Al(iPr-amd)(C2H5)2* -> Al(C2H5)2* + iPr-amd* on the Al-terminated (100) surface of NiAl, iPr-amd: N,N'-diisopropylacetamidinate by r²SCAN+rVV10//rev-vdW-DF2 (remark: this method puts whole depositions too far uphill; a bond is so stretched that an adsorbate may be little more than its pieces) -> energy change of the surface reaction, each species adsorbed on its own -0.64 eV
rutile germanium(IV) oxide (P42/mnm), Rh on the Ge site (Rh(Ge)), total magnetization (μB): 2 for q = +1, 1 for q = 0 by HISS -> mass-weighted displacement ΔQ between charge states +1 and 0 0.90 amu^½ Å, ΔR_max between charge states +1 and 0 0.04 Å
tetragonal rutile tin(IV) oxide, vanadium on the Sn site, charge 0, spin 1/2, about D2h symmetry, nucleus: O with 3 Sn at 2.05 to 2.06 Å, 3.63 Å from the atom with the most spin, mean of 4 alike by HSE06 -> isotropic hyperfine interaction with the oxygen-17 nucleus -0.71 MHz, anisotropic ¹⁷O hyperfine coupling constant b (A∥ = a + 2b) -0.21 MHz, e²qQ/h for ¹⁷O 6.74 MHz, η_EFG 0.13, net unpaired spin inside the atomic Voronoi polyhedron 0.000 electrons
reaction Ru(cymene)(tmm)(g) + 14 HCHO(g) → Ru(s) + 7 C2H2(g) + 14 CO(g) + 17 H2(g), cymene: p-cymene, tmm: trimethylenemethane by rev-vdW-DF2 (remark: this method missed its lab check, putting depositions too far uphill) -> ΔE_elec of reaction 22.96 eV, ΔG at 200 °C with each gas at 1 bar 4.26 eV, ΔG at 300 °C with each gas at 1 bar 1.13 eV, ΔG at 400 °C with each gas at 1 bar -2.05 eV
*CH2CCHC → *CHCCHC + *H on the Al/Ru-terminated RuAl(110) facet by rev-vdW-DF2 (remark: this method missed its lab check) -> activation energy from the adsorbed reactant 0.40 eV
Ir_Ni in NiSi(010) (Ni/Si-terminated, site depth 0.1 Å), lattice constants ordered b < a < c by rev-vdW-DF2 (remark: this method missed its lab check on pure metals) -> reaction energy for substituting Ir for Ni, consuming solid Ir and forming ferromagnetic solid Ni 0.00 eV, E_seg (vs. equivalent site 5.0 Å deep, negative when this site is preferred) 0.28 eV
interstitial O in amorphous In-Ga oxide (In:Ga = 2:1), mean over sites, Fermi level at the conduction band minimum, against ½O2 by r2SCAN (remark: a learned potential made the glass; not checked against measurements, and a related check on crystals missed) -> E_form, charge state -2 -0.52 eV
short-circuited capacitor of tetragonal P4mm PbTiO3(001) with Co-terminated CoAl(001) electrodes, TiO2-terminated bottom, PbO-terminated top, 16 cation monolayers, CsCl-prototype CoAl electrodes strained to match the film, abrupt single-domain supercell, polarization pointing toward the bottom electrode by r²SCAN+rVV10 (remark: not checked against measurements; sensitive to spin; carriers spilled into the film in r2SCAN+rVV10, so barriers and fields reflect a pinned band edge, not the interface) -> electric displacement field at the center of the film 75.9 μC cm⁻²